DFT results

[HSEsol] Ag1 Ga1 Mg1 Se3 (space group Cm): magnetization M = 0.00 μ_B/atom
[DFT-r2SCAN] F2 N1 Nb1 (space group Pmc21): magnetization M = 0.00 μ_B/atom
[DFT-r2SCAN] As1 Lu4 Se2 Si1 (space group P2/m): magnetization M = 0.00 μ_B/atom
[DFT-r2SCAN] Li3 O8 Ti4 (space group P-4m2) (remark: the magnetic order is undecided): magnetization M = 0.01 μ_B/atom
[DFT-r2SCAN] SrZr(BO3)2 (space group R-3): magnetization M = 0.00 μ_B/atom
[DFT-PBEsol] MgNb2Be2Ge2 (space group Immm): magnetization M = 0.00 μ_B/atom
[DFT-r2SCAN] N1 V3 (space group Cmc21) (remark: the magnetic order is undecided): magnetization M = 0.07 μ_B/atom
[DFT-r2SCAN] O5 Ti2 Tl2 (space group C2/m): magnetization M = 0.00 μ_B/atom
[DFT-r2SCAN] Ag1 Ge1 Te3 Tl1 (space group P4/mcc): magnetization M = 0.00 μ_B/atom
[SCAN] thortveitite-type Cd2V2O7: magnetization M = 0.00 μ_B/atom
[DFT-r2SCAN] Pt1 S1 (space group P6222): magnetization M = 0.00 μ_B/atom
[r2SCAN+rVV10] Ag2 S2 Se1 Si1 (space group Cmc21): magnetization M = 0.00 μ_B/atom
[HSE06+D3] CdGa4Sb4Se (space group R3m): magnetization M = 0.00 μ_B/atom
[DFT-r2SCAN] Mo1 N1 Nb1 (space group P4/mmm): magnetization M = 0.00 μ_B/atom
[r2SCAN+rVV10] As1 Ir1 Sr1 (space group P4/nmm): magnetization M = 0.00 μ_B/atom
[DFT-r2SCAN] Pb2MgWO6 (space group Pnma): magnetization M = 0.00 μ_B/atom